Y₂MoO₅ in Pnma, orthorhombic
functional: r2SCAN+U
elastic constant C11: 318 GPa
elastic constant C12: 120 GPa
elastic constant C13: 117 GPa
elastic constant C22: 424 GPa
elastic constant C23: 139 GPa
elastic constant C33: 315 GPa

BaYMgNbO₆ in P1, triclinic
functional: r2SCAN
elastic constant C24: 21.2 GPa
elastic constant C25: 7.0 GPa
elastic constant C26: 13.0 GPa
elastic constant C34: 4.6 GPa
elastic constant C35: 8.9 GPa
elastic constant C36: 4.2 GPa

Ni5Ge in C2/m
functional: r2SCAN
elastic constant C46: -3.9 GPa

BaSrAu₂ in Amm2, orthorhombic
functional: r2SCAN
elastic constant C44: 15.9 GPa
elastic constant C55: 18.9 GPa
elastic constant C66: 19.4 GPa